First-principles data

C₂₆H₂₂CuN₄O₁₀ (P1̄); r2SCAN+rVV10; effective mass of holes at 2° to the a-axis: 13 mₑ
CsZn₂TlSb₂ (P3̄m1); r2SCAN+rVV10; effective hole mass parallel to the ab plane: 0.77 mₑ; c-axis hole effective mass: 0.20 mₑ
Al₂Se₂S (C2/m); r2SCAN+rVV10; hole effective mass along a direction 9° from [101]: 0.61 mₑ; hole effective mass at 27° from the normal to the ab plane: 1.9 mₑ; hole effective mass along b: 2.9 mₑ
BaHgSiS₄ (Ama2); r2SCAN+rVV10; hole effective mass along b: 0.42 mₑ; c-axis hole effective mass: 1.2 mₑ; hole eff. mass (a direction): 4.0 mₑ
Ra₂Cu₂NpSe₅ (C2/m); r2SCAN+rVV10; hole effective mass along b: 0.55 mₑ; effective mass of holes at 3° to the a-axis: 1.6 mₑ; hole effective mass at 3° from the normal to the ab plane: 6.5 mₑ
RbAg₂MnCl₆ (P1̄); r2SCAN+U+rVV10; hole effective mass along a direction 4° from [11̄0]: 2.2 mₑ; hole effective mass along a direction 12° from [111̄]: 19 mₑ; hole effective mass along a direction 17° from [111]: 46 mₑ
NaTlCuCl₆ (C2); r2SCAN+rVV10; hole effective mass along a direction 3° from [101̄]: 1.4 mₑ
C₁₁H₁₃BrO₂Se (Cc); r2SCAN+rVV10; valence-band hole effective mass at an angle of 14° to the reciprocal axis a*: 3.3 mₑ; hole effective mass along b: 11 mₑ; hole effective mass at 14 degrees from the crystallographic c direction: 14 mₑ
Ba2Mg2Sb3 (C2/m); r2SCAN+rVV10; hole effective mass along b: 0.24 mₑ; hole effective mass at 3° from the normal to the ab plane: 0.70 mₑ; effective mass of holes at 3° to the a-axis: 5.0 mₑ
Sr₂NiHfS₅ (Cmc2₁); r2SCAN; hole eff. mass (a direction): 0.31 mₑ; c-axis hole effective mass: 1.7 mₑ; hole effective mass along b: 2.9 mₑ
Li₂U₄W₄O₂₅ (C2/c); r2SCAN; valence-band hole effective mass at an angle of 23° to the reciprocal axis a*: 15 mₑ; hole effective mass along b: 33 mₑ; hole effective mass along a direction 6° from [101̄]: 41 mₑ
Mg2P2Se6 (R-3); r2SCAN+rVV10; effective hole mass parallel to the ab plane: 0.65 mₑ
Cs₂RbOCl (Cmcm); r2SCAN+rVV10; c-axis hole effective mass: 2.7 mₑ; hole eff. mass (a direction): 5.5 mₑ; hole effective mass along b: 46 mₑ
Ca₂NiAsO₆ (P2₁/m); r2SCAN+U; hole effective mass at 5° from the normal to the ab plane: 4.8 mₑ; hole effective mass along b: 5.9 mₑ; effective mass of holes at 5° to the a-axis: 6.4 mₑ
C12H20Ge2O2 (P21/c); r2SCAN+rVV10; hole eff. mass (a direction): 0.89 mₑ
BaOs(PO4)2 (C2/m); r2SCAN; c-axis hole effective mass: 4.7 mₑ; hole effective mass along b: 5.0 mₑ; m_h* normal to the bc plane: 22 mₑ
RbTl2ClF2 (P21/m); r2SCAN+rVV10; hole effective mass at 8 degrees from the crystallographic c direction: 7.9 mₑ; hole mass m_h (⊥ to that direction): 1.1 mₑ
YZrF₇ (P2₁); r2SCAN; hole effective mass along b: 7.0 mₑ
Rb₂Cu₂MnCl₆ (C2/m); r2SCAN+U+rVV10; hole effective mass along b: 3.3 mₑ; effective mass of holes at 5° to the a-axis: 6.2 mₑ; hole effective mass at 5° from the normal to the ab plane: 22 mₑ
RbNaB₂Br₈ (R3̄); r2SCAN+rVV10; effective hole mass parallel to the ab plane: 6.4 mₑ; c-axis hole effective mass: 4.2 mₑ
LiLaHf₂N₄ (Cmcm); r2SCAN; c-axis hole effective mass: 0.44 mₑ; hole eff. mass (a direction): 2.1 mₑ; hole effective mass along b: 4.6 mₑ
LiMgPSe₄ (I4̄); r2SCAN+rVV10; effective hole mass parallel to the ab plane: 1.2 mₑ; c-axis hole effective mass: 1.4 mₑ
Mg₁₄CoFeO₁₆ (Pmmm); r2SCAN+U; hole effective mass along b: 23 mₑ
Ra₂LaWO₆ (R3̄m); r2SCAN+U; effective hole mass parallel to the ab plane: 4.5 mₑ; c-axis hole effective mass: 3.3 mₑ
GaMoO4F (P4/nmm); r2SCAN; effective hole mass parallel to the ab plane: 2.4 mₑ; c-axis hole effective mass: 2.5 mₑ
PdS₂O₅ (Cmcm); r2SCAN+rVV10; c-axis hole effective mass: 0.44 mₑ; hole effective mass along b: 29 mₑ; hole eff. mass (a direction): 30 mₑ
aluminium orthovanadate (Pnc2); r2SCAN; c-axis hole effective mass: 2.4 mₑ; hole eff. mass (a direction): 4.0 mₑ; hole effective mass along b: 8.3 mₑ
HgBeTe₂ (Cm); r2SCAN+rVV10; hole effective mass along b: 0.13 mₑ; hole effective mass at 23° from the normal to the ab plane: 0.54 mₑ; effective mass of holes at 23° to the a-axis: 3.7 mₑ
C20H36N2O4 (P-1); r2SCAN+rVV10; hole mass m_h at 15° off the b-axis: 11 mₑ
C₁₄H₁₄CuN₄O₈ (P1̄); r2SCAN+rVV10; hole mass m_h at 11° off the b-axis: 5.0 mₑ; hole effective mass at 10 degrees from the crystallographic c direction: 15 mₑ
Rb₂SeBr₂Cl₄ (I4/mmm); r2SCAN+rVV10; effective hole mass parallel to the ab plane: 2.6 mₑ; c-axis hole effective mass: 0.78 mₑ
Ca2CuFeO3Se (P4/nmm); r2SCAN; effective hole mass parallel to the ab plane: 0.72 mₑ